DFT results

Task: estimate the rev-vdW-DF2//r²SCAN+rVV10 result for the reaction Mo(NtBu)2(NMe2)2 → Mo(NtBu)2(NMe2)* + NMe2* (Mo(NtBu)2(NMe2)2 = bis(tert-butylimido)bis(dimethylamido)molybdenum) at a full inhibitor layer of butanethiol (bound by BuSH → C4H9S* + ½ H2; 5.9 per nm²), less one molecule per cell, on bare (110) face of molybdenum (1.54 nm² of surface per supercell) (remark: not checked against measurements; a structure isn't fully relaxed; a surface atom is drawn up, over an unknown barrier; from a constrained structure, not a true saddle; its electronic state is in doubt).
Answer: transition-state energy (relative to the separated reactants) 5.74 eV, activation barrier (from the adsorbed state) 6.42 eV and shift of the transition-state energy by the inhibitor (inhibited less uninhibited surface, each at its best site) 9.76 eV

Q: What does HSE06 ΔSCF on r²SCAN geometries give for Si on Ga's site in wurtzite GaN (P63mc) (charge +1, atom: N with 1 Si at 1.78 Å and 3 Ga at 2.01 to 2.02 Å, 1.8 Å from the defect) (remark: such values missed their lab check)?
A: The core-level N 1s binding-energy shift (relative to the perfect crystal) is 0.89 eV.

Task: estimate the r²SCAN+rVV10 result for an N atom (in C9H24HfN3; bonded to 2 C and Hf; one of 2 alike) of the adsorbed product of the step Hf(NEtMe)4 → Hf(NEtMe)3* + NEtMe* on bare Si(100), with buckled dimers (p(2×2)) (coverage 0.85 per nm²) (remark: the product may have lower forms).
Answer: shortest bond length N-C 1.45 Å, longest bond length N-C 1.46 Å, bond length N-Hf 2.00 Å and height above the adsorbate-free surface's top heavy atom 2.9 Å

Task: estimate the B2GP-PLYP-D3(BJ)//ωB97X-D3(BJ) result for the gas-phase dissociation AlMe3(NHMe2) → AlMe3 + HNMe2 (remark: not checked against measurements).
Answer: bond dissociation energy at 0 K 1.19 eV

Q: What does HSE06 on r²SCAN geometries give for an O atom (bonded to 2 In and 1 Ga; to 2 In, 1 Ga and 1 Zn without the defect; 2.67 Å from the defect) at an O vacancy holding two H (charge 0; as two H on metals; the missing O was bonded to 2 In, 1 Ga and 1 Zn; nearest metals Ga at 2.0 Å, In at 2.4 Å, Zn at 2.4 Å, In at 2.5 Å and In at 3.2 Å) in a-InGaZnO (In:Ga:Zn = 4:1:1) (remark: such values missed their lab check; a learned potential made the glass)?
A: The quadrupole coupling C_Q of ¹⁷O is 5.83 MHz.

Task: estimate the transition-state theory on r²SCAN+rVV10 result for the reaction [C5HF6O2]* + Hf(NMe2)4 → NMe2* + [C5HF6O2]Hf(NMe2)3* (Hf(NMe2)4 = tetrakis(dimethylamido)hafnium) at a full inhibitor layer of hexafluoroacetylacetone (enol) (bound by Hhfac → C5HO2F6* + ½ H2; 2.7 per nm²) on bare (111) face of copper (supercell area 1.48 nm², p_gas = 10 Pa) (remark: not checked against measurements; from a constrained structure, not a true saddle; with estimated vibrations).
Answer: log10 of the prefactor of the reaction from the adsorbed state in s⁻¹ (250 °C) 9.9 and log10 of the rate constant of the reaction from the adsorbed state in s⁻¹ (250 °C) -6.7

Task: estimate the PBE0-D3(BJ)//ωB97X-D3(BJ) result for the gas-phase formation of RhH(CO)₂ and AlH₂(CH₂CHCH₂) from Rh(CH₂CHCH₂)(CO)₂ and AlH₃ via ligand exchange (remark: not checked against measurements).
Answer: reaction enthalpy at 298 K 86.4 kJ/mol

Task: estimate the RPBE//rev-vdW-DF2 result for the reaction Rh(cod)(Cp)* → Rh(cyclo[CH2CH2CHCHCH2CHCHCH])(Cp)* + H* on Rh(211) (cod: 1,5-cyclooctadiene) (remark: the reactant is unbound in this method, so this means little).
Answer: activation barrier from the adsorbed reactant 0.53 eV

Q: What does r2SCAN meta-GGA give for In on the Al site (InAl) in RuAl (ruthenium aluminide) (Pm3̄m) (remark: not checked against measurements)?
A: The formation energy relative to that of In's most stable site (extreme Ru-rich limit, where a native defect costs no energy) is 0.00 eV, the formation energy relative to that of In's most stable site (extreme Al-rich limit, where a native defect costs no energy) is 1.11 eV and the formation energy relative to that of In's most stable site (chemical potentials midway between their two extremes) is 0.16 eV.

Task: estimate the optB88-vdW//rev-vdW-DF2 result for the reaction Mo(N(CH3)2)4(NH3)* → Mo(HN(CH3)2)(N(CH3)2)3(NH2)* on Mo/N-terminated β-Mo2N(001) (remark: this method puts whole depositions too far uphill).
Answer: reaction energy (each species adsorbed separately) -1.13 eV

Q: What does ωB97M-V//ωB97X-D3(BJ) give for gaseous Ir(MeCp)(C4H6) (name: (butadiene)(methylcyclopentadienyl)iridium)?
A: The change in the cation's energy on relaxing from the neutral's geometry is -0.49 eV.

Task: estimate the BEEF-vdW on rev-vdW-DF2 geometries result for an ordered monolayer of the sulfonic acid C12H26O3S (R-SO3H → RSO3* + H*, R = dodecyl, H* on a surface anion) on alpha-phase Al₂O₃ with a clean exposed (0001) plane (areal density 2.56 nm⁻², 1-molecule supercell) (remark: this kind of calculation missed its lab check; such changes were mostly too negative).
Answer: change in work function on coating (the step in the vacuum level, with no band bending) -0.24 eV

Task: estimate the transition-state theory on rev-vdW-DF2//r²SCAN+rVV10 result for the reaction MoOF3* + H2 → MoHF3(OH)* on amorphous TiO₂ with 4.1 OH per nm², carrying the product of O-H* + MoOF₄ → O-MoOF₃* + HF (supercell area 1.46 nm², p_gas = 10 Pa) (remark: not checked against measurements; one patch of a glass that a learned potential made; the reference surface relaxed to a lower form; with estimated vibrations).
Answer: log10 of the rate constant of the reaction from the adsorbed state in s⁻¹ (250 °C) -4.8

Q: What does ωB97M-V//ωB97X-D3(BJ) give for the reactant complex (RC) for the ligand-exchange reaction MoO₂I₂ + BH₃ → MoH(O)₂I + BH₂I in the gas phase (multiplicity: singlet) (remark: not checked against measurements)?
A: The enthalpy at 298 K relative to the separated reactants is -80.0 kJ/mol.

Q: What does DFT (PBEsol) give for polar orthorhombic (Pca21) Hf0.5Zr0.5O2 with Sc on 6.25% of the cation sites and compensating vacancies on 1.56% of the O sites ((001) film at +1% biaxial strain, one quasi-random Hf15Zr15Sc2O63 cell, single domain, axis 1 the long one and 3 along the polarization as counted from fluorite) (remark: not checked against measurements)?
A: The piezoelectric constant e33 is -1.56 C/m², the piezoelectric constant e31 is -1.82 C/m², the piezoelectric constant e32 is -1.54 C/m², the piezoelectric constant e15 is -0.34 C/m² and the piezoelectric constant e24 is 0.62 C/m².

Task: estimate the r²SCAN-D4/SMD//B3LYP-D4 result for the aqueous cleavage of the Si-Si bond of SiF-Si under the dimer of a nine-atom cage cut from Si(100) and capped with H (a cluster model of silicon) by F⁻ (plus 3 explicit H2O, etchant conc. 1 M, proceeding associatively) (remark: this method missed its lab check; no saddle was found, so a constrained structure stands in for it).
Answer: Gibbs energy of the second transition state relative to the separated reactants (Si-Si breaks, 25 °C) 55.3 kJ/mol and Gibbs energy of the third transition state relative to the separated reactants (Si-O forms, 25 °C) 65.0 kJ/mol